Simulation summary

Pd₃CuGa₄ [R3] by r²SCAN with the coupling to phonons -> r2SCAN Sommerfeld coefficient 3.75 mJ/(mol K²)
Th₂N₂Se [P-3m1] by r²SCAN -> crystal density 9.32 g/cm³, E_hull (compound itself excluded from the hull) -304 meV per atom, cohesive energy E_c 6.99 eV/atom [measured: density = 9.43 g/cm³ (Ce2O2S type, X-ray density, X-ray diffraction)]
Ir₂Ge₃ [R-3c] by r²SCAN -> computed energy band gap 0.00 eV
SbS2 [C2/m] by AMSET without the carriers' screening of phonons (r²SCAN's bands fitted to HSE06's, with spin-orbit coupling) -> AMSET-calculated electron mobility μ_e at 600 K 12 cm2/V·s, AMSET-calculated power factor (PF) at 600 K, maximised over electron concentration 7.2 μW/(cm K²), AMSET-predicted Seebeck coefficient α at 600 K for 10¹⁹ cm⁻³ electron doping -392 uV/K, peak dimensionless figure of merit for electron carriers at 600 K with an assumed phonon thermal conductivity κ_ph 0.36, AMSET-calculated n-type mobility at 600 K along the axis with the second-highest mobility 8 cm2/V·s, 1/τ_POP (electrons, pure crystal, 600 K) 250.6 per ps
Ag7Cd [Fm-3m] by a learned potential, in random cells that it relaxed and DFT didn't -> E_ord (MLIP energies, cells relaxed with the MLIP and not DFT) 5 meV per atom
In2BP3O12 [P63/m] by r²SCANh -> optical permittivity ε_opt 2.65, frequency of the lowest Γ-point optical mode 64 cm-1, max. Gamma-point phonon frequency (incl. LO/TO splitting) 1466 cm-1
(311)-oriented TiCr₂ surface [Fd-3m], ISPIN = 1 by r²SCAN -> specific surface energy 3.21 J/m²
BaSi₂O₅ [C2/c] by r²SCAN -> crystal density 3.72 g/cm³, E_hull (compound itself excluded from the hull) -3 meV per atom, cohesive energy E_c 6.37 eV/atom [measured: BaSi2O5 (sanbornite (β, orthorhombic), Pnma): density = 3.7 g/cm³]
(001)-oriented Ho₂Ni₂Al surface [Immm], ISPIN = 1 by r²SCAN -> electron work function 2.42 eV
Ni₂N [P4/mmm] by r²SCAN -> average volume per atom 9.3 Å^3/atom
Hf3Se2 [I4/mmm] by r²SCAN+D4 (remark: with spin-orbit coupling) -> E_hull (compound itself excluded from the hull) 31 meV per atom
MgCdSn2P4 [I-4] by a thermal average over PBEsol's bands (fitted to HSE06's, with spin-orbit coupling) -> hole conductivity effective mass (HSE06 bands) 0.584 m_e
Sr₂F₅ [Ibam] by r²SCAN (remark: the magnetic order is undecided) -> maximum atomic magnetic moment μ_max 0.35 μ_B, J_s 0.12 T, abs((N_↑ − N_↓)/(N_↑ + N_↓)) at E_F 100 %, E(lowest non-FM order) − E(FM) 0.0 meV per magnetic atom
(201)-oriented PbPtTe surface [P2₁3] by r²SCAN -> specific surface energy 0.55 J/m²
Co₃Ni₈ [C2/m] by r²SCAN -> bulk modulus B 221 GPa
CuAu-I ordered InGaAs₂ [P-4m2] by DD-RSH-CAM with spin-orbit coupling -> computed excess of the smallest direct bandgap over the fundamental bandgap at the DD-RSH-CAM level 0.00 eV
Ti3NbIn2C2 [P3m1] by PBEsol -> bulk modulus B 150 GPa
UAlGe₂ [P4/mmm] by r²SCAN -> elastic shear modulus 62 GPa, modulus of elasticity 152 GPa
KMgAs [P4/nmm] by r²SCAN -> elastic shear modulus 20 GPa, modulus of elasticity 49 GPa
ScMg₂Cu [I4/mmm] by r²SCAN -> average volume per atom 19.5 Å^3/atom
Y₃In₂Ga₃O₁₂ [Ia-3d] by TASK -> computed smallest vertical gap minus fundamental gap at the TASK level 0.00 eV
half-Heusler ZrNiSn by r²SCAN+rVV10 -> largest principal value of the r2SCAN BTE lattice thermal conductivity tensor at 300 K 18.45 W/m·K, gain in phonon thermal conductivity at 300 K on removing isotope scattering (r2SCAN with a dispersion correction) 11.34 %
Y₂Te₃ [Fddd] by r²SCAN+D4 -> computed Kane energy at the minimum direct band gap 0.00 eV
ZnTe by r²SCAN+rVV10 -> largest principal value of the r2SCAN BTE lattice thermal conductivity tensor at 300 K 20.58 W/m·K
stannite Cu₂ZnSiTe₄ [I-42m], gap: own, wavelength: 589, thickness: 500 by r²SCAN with independent particles and r²SCANh's gap, at long wavelengths -> long-wavelength refractive index (IPA) 3.125, long-wavelength birefringence in the independent-particle approximation 0.122
Li₂CoF₄ [Imma] by r²SCAN+U (remark: the magnetic order is undecided) -> net magnetization 0.00 Bohr magnetons per atom
(110)-oriented Na₃VO₄ surface [Pmn2₁] by r²SCAN -> specific surface energy 0.41 J/m²
In₃Te [Imma] by r²SCAN+rVV10 -> bulk modulus B 37 GPa
Sr₃Au₁₁ [Immm] by r²SCAN -> ΔE_f -0.56 eV/atom
Y₂GeAs [R-3m] by r²SCAN+rVV10 -> crystal density 5.46 g/cm³, E_hull (compound itself excluded from the hull) 119 meV per atom, cohesive energy E_c 5.25 eV/atom, DOS at E_F 0.47 per eV per atom
Na₂AgP [Cmcm] by r²SCAN -> largest principal value of the r2SCAN BTE lattice thermal conductivity tensor at 300 K 1.94 W/m·K
KCa₂LaF₈ [P4/mmm] by r²SCAN -> bulk modulus B 76 GPa